Computed values

With r2SCAN, we obtain for TiSi2 (Fddd) (C54 structure, b < a < c, uniaxial strain perpendicular to (010), in-plane lattice parameters fixed) (remark: past the first instability in r2SCAN) a bond distance r_Ti–Si (bond with the largest elongation, ε_tensile = 18%) of 3.139 Å, a bond distance r_Ti–Si (bond with the largest elongation, ε_tensile = 19.4%) of 3.173 Å, a bond distance r_Ti–Si (bond with the largest elongation, ε_tensile = 21%) of 3.212 Å and a bond distance r_Ti–Si (bond with the largest elongation, ε_tensile = 24%) of 3.285 Å.